Computed values

Ni4Ir, thin film exposing the (100) face, ~8 Å thick ({310} of the parent cubic lattice), outermost Ni replaced by Pt / PBEsol+DMFT / computed band gap 0.00 eV
HgAg2GeS3Te [Cm], (010) surface, 4.0 Å thick layer / GGA-PBEsol / E_vac − E_VBM 5.69 eV
BiAlTe3 [P21/m], (001) surface, 21.4 Å film / HISS+SOC / computed band gap 0.25 eV
ZrHf3C2N2 [R3m], (11-20) surface, 8.1 Å thick layer / r²SCAN / mean NN distance 2.188 Å / vertical distance between the film's topmost and bottommost nuclei 6.486 Å / separation of the closest pair of atoms 2.127 Å
Sc4TiAs5 [I4/m] / SCAN+rVV10 (remark: doubtful: it includes the strain energy of another functional's geometry) / E_f -1.41 eV atom⁻¹
Al7P5As2 [Cm], In at the Al position (In_Al) (site 6 of 7), 1 out of 21 / DFT-LDA (remark: doubtful: it includes the strain energy of another functional's geometry) / substitutional energy 0.85 eV
Ga2NP [Cm] / GGA-PBEsol / electronic density of states near the Fermi level (within about 0.4 eV) 0.031 states/eV per atom
D03-ordered AlFe3, Ir at the Fe position (Ir_Fe) (next to 8 Fe), 1 out of 24 / r2SCAN+rVV10 / electronic density of states near the Fermi level (within about 0.4 eV) 0.770 states/eV per atom / spin polarisation near the Fermi level -56.03 % / M_tot per cell 58.62 μ_B / largest local spin magnetic moment μ_spin 2.688 μ_B
AuCa2O2Br [R-3m], (11-20) surface, 9.4 Å thick layer / DFT-LDA (remark: doubtful: it includes the strain energy of another functional's geometry) / surface energy γ 0.80 J/m2
Al2Cu2Co2TiHf [P-4m2], neutral Al vacancy (V_Al) (8-fold site), pure-element reservoirs, 32-atom supercell / r2SCAN+SOC / formation energy E_f 3.49 eV
ZnCd4S4Te [I-4m2], (100) surface, 8.3 Å thick layer / BEEF-vdW (remark: doubtful: it includes the strain energy of another functional's geometry) / surface energy γ 0.34 J/m2
In2AuTi [P4/mmm], Ga at the In position (Ga_In), 1 out of 16 / GGA-PBEsol / electronic density of states near the Fermi level (within about 0.4 eV) 0.543 states/eV per atom
CuK2BrCl6 [I4/mmm] / r²SCAN / average volume per atom 28.6 A^3/atom
RbCsO [R3m], (11-20) surface, 8.2 Å thick layer / GGA-PBEsol / E_vac − E_VBM 2.08 eV
PtTe [P42/mmc], (101) surface, 6.8 Å thick layer / optB88-vdW (remark: doubtful: it includes the strain energy of another functional's geometry) / surface energy γ 0.61 J/m2
MoTa5 [Cmmm] / HSE (remark: doubtful: it includes the strain energy of another functional's geometry) / E_f -0.08 eV atom⁻¹
VCr2AlB4 [Pmmm], neutral O interstitial, 32-atom cell / GGA-PBEsol / electronic density of states near the Fermi level (within about 0.4 eV) 0.358 states/eV per atom
Sc3TaNb2C6 [C2/m], (010) surface, 9.5 Å film / r2SCAN+SOC / workfunction 3.45 eV
GaInS2 [P63mc] / r2SCAN+D4 / E_f -0.74 eV atom⁻¹
SnNiMn [F-43m] / GGA-PBEsol / E_f -0.05 eV atom⁻¹
SnCdK2S4 [C2], neutral S vacancy (V_S) (site 1 of 2), pure-element reservoirs, 32-atom supercell / r²SCAN / formation energy E_f 1.91 eV
MoNbSi [Pnma], neutral Mo vacancy (V_Mo), pure-element reservoirs, 24-atom supercell / GGA-PBEsol / formation energy E_f 1.52 eV
Ti4Mo3, (10-11) film, about 11 Å thick ({433} on the underlying cubic axes), with Ta for the outermost Ti / HSEsol / computed band gap 0.00 eV
SrBi2O6 [P-31m], Ge substituting for Bi, 1 in 6 / r²SCAN / substitutional energy -0.75 eV